DFT results

w-AlN, C substitutional on Al, q = -1; r2SCAN; Bader charge of N (mean over 3 atoms 1.6 Å from the defect's centre) -1.92 e; Bader charge of Al (mean over 2 atoms 2.2 Å from the defect's centre) 2.40 e; Bader charge of Al (mean over 2 atoms 2.7 Å from the defect's centre) 2.39 e; Bader charge of N (mean over 3 atoms 2.9 Å from the defect's centre) -2.40 e; Bader charge of Al (mean over 2 atoms 3.1 Å from the defect's centre) 2.39 e; Bader charge of N (one atom 3.1 Å from the defect's centre) -2.32 e
wurtzite GaN (P63mc), Si on Ga's site next to a vacancy of Ga, charge -2, atom: N with 1 Si at 1.69 Å and 2 Ga at 1.89 to 1.90 Å, 1.7 Å from the defect; r2SCAN; Bader charge of N (ground state) -1.89 e; change in the Bader charge of N (from the perfect crystal) -0.28 e
TiN(111), with a full layer of O in the places of the next N, and H on one O in three, N atom (in C6H20N3Sn, which has no bond to the surface; bonded to 2 C and Sn) of reacted Sn(NMe2)4 (split into C6H20N3Sn (with H2 from the slab, with no bond to the surface) and C2H7N (with H from the slab, with no bond to the surface)), coverage 1.08 per nm²; r2SCAN on r2SCAN+rVV10 geometries (remark: an idealized termination; other products may be lower; the hole is probably overscreened in this small cell; a charge-transfer final state, so the main line may lie higher); Bader charge of N (with the core hole, counting its charge) -1.20 e; adsorbate's gain of Bader electrons with the core hole (which overstates the charge transfer) 0.49
Ru (Fm-3m), interstitial nitrogen at an intrinsic stacking fault on the (111) plane; r2SCAN (VASP); Bader charge of N (on the lowest site in the fault) -1.0 e; shortest N-Ru distance (on the lowest site in the fault) 1.955 Å; Bader charge of N (far from the fault) -1.0 e; shortest N-Ru distance (far from the fault) 2.022 Å; relaxation volume (far from the fault) 7.4 Å³
bare, unpassivated (-111) surface of the monoclinic polymorph of HfO2, N atom (in C2H6N; bonded to 2 C, and to Hf of the surface) of reacted SiMe2(NMe2)2 (split into C4H12NSi (on Hf and O) and C2H6N (on Hf)), adsorption density 0.76 nm⁻²; r2SCAN on r2SCAN+rVV10 geometries (remark: other products may be lower); Bader charge of N (ground state) -1.25 e; Bader charge of N (with the core hole, counting its charge) -1.20 e; adsorbate's gain of Bader electrons with the core hole (which overstates the charge transfer) 0.29
amorphous Si3N4 with 4.3 NH2 and 4.3 NH per nm², surface N atom (bonded to H and Si, and to O of the adsorbate; 0.5 Å below the adsorbate-free surface's top heavy atom) beside reacted O2 (split into O (on N) and O (on Si)), coverage 0.86 per nm²; r2SCAN on r2SCAN+rVV10 geometries (remark: one small patch, and a learned potential made the glass; the surface is metastable, as it has a lower form; other products may be lower); Bader charge of N (ground state) -0.85 e
low-cristobalite SiO2 (101) facet terminated by single silanols at 4.9/nm², N atom (in C12H34HfN4; bonded to H, 2 C and Hf; donating an H bond to O; N-C 1.48 Å, N-Hf 2.30 Å) of reacted Hf(NEtMe)4 (turned into C12H34HfN4 (with H2 from the slab, on O)), adsorption density 0.61 nm⁻²; r2SCAN on r2SCAN+rVV10 geometries (remark: other products may be lower); Bader charge of N (ground state) -1.26 e; Bader charge of N (with the core hole, counting its charge) -1.23 e; adsorbate's gain of Bader electrons with the core hole (which overstates the charge transfer) 0.11
Si0.5Ge0.5(100)-(2×1) with the dangling bond of every dimer atom saturated by one H, N atom (bonded to 3 C; one of 2 alike) of intact adsorbed 1,3-dimethylimidazol-2-ylidene, adsorption density 0.82 nm⁻²; r2SCAN on r2SCAN+rVV10 geometries (remark: one random arrangement of the alloy; at best metastable, as a reacted form is lower; a bond of the surface opens; less sure, as electrons probably drifted into a level that the hole pulls down); Bader charge of N (with the core hole, counting its charge) -1.21 e; adsorbate's gain of Bader electrons with the core hole (which overstates the charge transfer) 0.39